Simulation summary

We ran N12 on TiVMo$_2$O$_{10}$ in No. 75 and found that its largest spin moment on one atom is 0.849 μB.
When a SrCo$_2$Ga$_2$(100) slab in No. 139 (film thickness 8.3 Å) is calculated with HSE, the largest spin moment on one atom is 1.883 μB.
We ran LDA on β-RbCrCl$_3$ in No. 12 (remark: not the ground state) and found that its largest spin moment on one atom is 3.688 μB.
We ran GGA-PBEsol on Mg3NiO4 in Cmmm and found that its largest spin moment on one atom is 1.556 μB.
We ran r²SCAN+D3(BJ)-ATM on VBr$_2$I in No. 63 and found that its largest spin moment on one atom is 1.953 μB.
When L12 MnNi3 in Pm-3m is calculated with optPBE-vdW, the largest spin moment on one atom is 3.219 μB. In the lab, MnNi3 (Pm-3m) shows an ordered moment of 3.18 μB (for Mn, ordered alloy, average Mn moment).
We ran LDA on VTeI in P21/m and found that its largest spin moment on one atom is 1.868 μB.
We ran HSE12s on a (010) slab of MnPdTe$_4$ (thickness ≈ 8 Å, indexed as {11-20} in the underlying hexagonal cell, Cd substituted for the outermost Mn) and found that its largest spin moment on one atom is 4.061 μB.
When the (001) surface of SrRuPb2O6 in P21/c (16.6 Å film) is calculated with HSE, the largest spin moment on one atom is 1.554 μB.
We ran r²SCAN+D3(BJ) on a neutral missing Ga atom (site 1 of 6) in Ga$_6$P$_3$As$_2$Sb in No. 6 (supercell size: 24 atoms) and found that its largest spin moment on one atom is 0.237 μB.
We ran GGA-PBEsol on HoCuS$_2$ in No. 62 (remark: not the ground state) and found that its largest spin moment on one atom is 3.748 μB.
We ran GGA-PBEsol on V2Au3 in P4/nmm (remark: doubtful) and found that its largest spin moment on one atom is 1.548 μB.
We ran HSE06+D3(BJ) on a two-dimensional structure of Mn$_2$CoO$_6$ in No. 162 (number of layers: 2) and found that its largest spin moment on one atom is 2.807 μB.
We ran TM on SrNi$_2$F$_6$ in No. 12 and found that its largest spin moment on one atom is 1.729 μB.
We ran GGA-PBEsol on Te incorporated on the Cl sublattice (site 1 of 2) in CaHCl$_2$ in No. 2 (1 out of 20) (remark: doubtful: two programs disagree under PBEsol) and found that its largest spin moment on one atom is 0.639 μB.
We ran MS-B86bl on the (010) face of MnCO3 (manganese carbonate) in No. 13 (14.3 Å thin film) (remark: not the ground state) and found that its largest spin moment on one atom is 4.599 μB.
We ran r²SCAN+rVV10 on Rb$_3$NiO$_2$ in No. 136 and found that its largest spin moment on one atom is 0.845 μB.
We ran r²SCAN+D3(BJ) on a SrRhF$_6$(11$\bar{2}$0) slab in No. 166 (film thickness 3.6 Å) and found that its largest spin moment on one atom is 0.647 μB.
When TlFeBr$_3$ in No. 62 is calculated with HISS, the largest spin moment on one atom is 3.682 μB.
We ran r²SCAN on InMnF3 in Ama2 (remark: not the ground state) and found that its largest spin moment on one atom is 4.270 μB.
When a (100) slab of NdRh2P2 in No. 129 (4.1 Å thin film) is calculated with PBEsol+SOC, the largest spin moment on one atom is 3.064 μB.
We ran rVV10 on HMnCl3 in P-1 (remark: not the ground state) and found that its largest spin moment on one atom is 4.447 μB.
When a MnAuO$_3$(100) slab in No. 11 (film thickness 13.3 Å) is calculated with HISS (remark: not the ground state), the largest spin moment on one atom is 3.485 μB.
When Ni$_6$V$_6$O$_{20}$Cl in No. 5 is calculated with AM05, the largest spin moment on one atom is 1.460 μB.